Er₃CrS₆ (erbium chromium sulfide) (Pnnm, No. 58) was studied in r²SCAN, where its Curie temperature TC neglecting the 4f magnetic moments equals 40 K, its magnetic ordering temperature in the mean-field approximation with 4f moments omitted equals 102 K, its Curie-Weiss temperature ΘCW (4f moments not included) equals 98 K, its total magnon bandwidth W_mag equals 35 meV, its stiffness constant D in the magnon dispersion E = Dq² equals 34 meV Å² and its exchange constant A equals 0.21 pJ/m.
Within r²SCAN+U, Sr₂HoMoO₆ (strontium holmium molybdenum oxide) (P2₁/c, No. 14) is found to have a Curie temperature TC neglecting the 4f magnetic moments of 15 K, a magnetic ordering temperature in the mean-field approximation with 4f moments omitted of 22 K, a Curie-Weiss temperature ΘCW (4f moments not included) of 22 K, a total magnon bandwidth W_mag of 29 meV, a stiffness constant D in the magnon dispersion E = Dq² of 40 meV Å² and an exchange constant A of 0.11 pJ/m.
Dy₂NiMnO₆ double perovskite was studied in r²SCAN+U, where its Curie temperature TC neglecting the 4f magnetic moments equals 121 K, its magnetic ordering temperature in the mean-field approximation with 4f moments omitted equals 169 K, its Curie-Weiss temperature ΘCW (4f moments not included) equals 159 K, its total magnon bandwidth W_mag equals 74 meV, its stiffness constant D in the magnon dispersion E = Dq² equals 83 meV Å² and its exchange constant A equals 1.5 pJ/m.
Within r²SCAN+U, Na3SmMn3O3(AsO4)3 (P63/m) is found to have a Curie temperature TC neglecting the 4f magnetic moments of 35 K, a magnetic ordering temperature in the mean-field approximation with 4f moments omitted of 129 K, a Curie-Weiss temperature ΘCW (4f moments not included) of 129 K, a total magnon bandwidth W_mag of 34 meV, a stiffness constant D in the magnon dispersion E = Dq² of 14 meV Å² and an exchange constant A of 0.21 pJ/m.